DFT results

aqueous [Ce(HSO4)(H2O)7]²⁺ (square antiprismatic, doublet, ligand bound by 1 sulfuryl O, protonated at sulfuryl O; ligand, in any protonation state: sulfate) was studied in ωB97M-V/SMD//B3LYP-D4 with no outer waters, where its Wiberg bond order from Ce to the ligand's sulfuryl O equals 0.36, its lowest Ce–OH2 Wiberg bond index equals 0.25 and its max. WBI(Ce–OH2) equals 0.35.